Formula & Symmetry & Case & Method & Remark & Result \\
\hline
PH4Br & P4/nmm & sheet, 1 layer & r2SCAN+D3(BJ) & - & ionization energy 6.6 eV \\
CuPd₂Hf & - & thin (100)-oriented layer, thickness ≈ 8 Å, indexed as {110} in the underlying tetragonal cell, Li substituted for the outermost Cu & vdW-DF3-opt2 & - & calculated band gap 0.0 eV \\
PdLaAs & P6₃/mmc & - & DFT-PBEsol & doubtful: the average over energy may be far from the value at the Fermi level itself, and can even change the other way & DOS within ~0.4 eV of EF 0.470 states/eV per atom \\
BeZnSn2As4 & I-4 & (100) surface, 11.4 Å film & HISS+SOC & - & ionization energy 5.3 eV \\
Ca₂TeCl₂(112̄0) surface & P3̄m1 & 9.0 Å thick film & DFT-r2SCAN & - & electron affinity (EA) 1.8 eV \\
Sn₂Hg₃RbCsS₈ & P1 & - & MACE-MPA-0 (machine-learned potential) & doubtful: it relaxed to a cell whose proportions differ from the given one's by over 8% & arithmetic mean of the Voigt and Reuss shear moduli 3.92 GPa; E_VRH 10.17 GPa; highest zone-center phonon frequency of the computed cell 339.7 1/cm; Poisson's ratio (Voigt–Reuss–Hill average) 0.297; polycrystalline longitudinal sound velocity 1.761 km/s; transverse sound velocity vt of the polycrystalline aggregate 0.946 km/s \\
Sr2SbBr & I41/amd & (101) surface, 11.6 Å film & WC & - & electron affinity (EA) 1.9 eV \\
Ni5Cu4 & I4/mmm & - & MEAM (force field) & - & arithmetic mean of the Voigt and Reuss shear moduli 73.11 GPa; E_VRH 191.4 GPa; C11 288.0 GPa; C12 74.28 GPa; C13 139.0 GPa; C33 221.2 GPa \\
Cr₃W & P4/mmm & neutral V_Cr center (next to 8 Cr), supercell size: 32 atoms, chemical potential limit: W-rich & DFT-PBEsol & - & defect formation enthalpy ΔHf 3.5 eV \\
PtMnBaO₆(112̄0) surface & P312 & 10.2 Å thick film & LDA+U & doubtful: it includes the strain energy of another functional's geometry & specific surface energy 1.2 J/m2 \\
AuV₂ & C2/m & - & GAM & - & DOS within ~0.2 eV of EF 1.009 states/eV per atom \\
Ru₂Cr(100) surface & Pnma & 7.7 Å thick film & DFT (LDA) & - & DOS within ~0.2 eV of EF 1.182 states/eV per atom \\
ZnNbTi₂(100) surface & I4/mmm & 7.9 Å thick film & r2SCAN+SOC & - & vacuum work function 4.1 eV \\
Cu₂Sr₃Ba(110) surface & C2/m & 12.5 Å thick film & DFT-r2SCAN & - & specific surface energy 0.5 J/m2 \\
LiNbO3-type ZnGeO₃ & - & Mn_Zn center, 1 in every 8 substituted & DFT-HSE06 & - & energy of substitution -0.8 eV \\
ZnBa₄ & I4/m & - & DFT-HSE06 & - & calculated band gap 0.0 eV \\
CaNi2O5 & Pmmn & Pt substituting for Ni, 1 in 8 & r2SCAN+rVV10 & doubtful: it includes the strain energy of another functional's geometry & energy of substitution 2.3 eV \\
beta-WB & Cmcm & C_B center, 1 in every 14 substituted & r2SCAN+SOC & doubtful: it includes the strain energy of another functional's geometry & energy of substitution 3.0 eV \\
ZrHf₂Mg & P4mm & Zn_Mg center, 1 in every 9 substituted & DFT-r2SCAN & - & energy of substitution -0.2 eV \\
Zr₇Hf₂ & P6̄2m & - & WC & - & DOS within ~0.2 eV of EF 1.151 states/eV per atom \\
PtCsF₆ & R3̄m & - & PET-MAD-S 1.6 (machine-learned potential) & - & arithmetic mean of the Voigt and Reuss shear moduli 5.93 GPa; E_VRH 16.02 GPa; C11 35.08 GPa; C12 12.77 GPa; C13 6.19 GPa; C33 41.09 GPa \\
RbFrO₄(010) surface & C2/m & 4.3 Å thick film & r2SCAN+D3(BJ)-ATM & - & vacuum work function 3.6 eV \\
PdCoSb₂ & P3̄m1 & neutral Co_Sb center, 36-atom host supercell & DFT-PBEsol & - & mean outward relaxation of the nearest neighbours around the defect -0.107 Å; maximum host-atom displacement Δr_max 0.204 Å \\
Hf2NbTi2C5 & R-3m & - & HSEsol & - & DOS within ~0.4 eV of EF 0.166 states/eV per atom \\